compound  space group  case  functional  change in volume [%]
HfN3Nb2  P4/mmm, tetragonal  at 3 GPa  DFT-r2SCAN  -0.960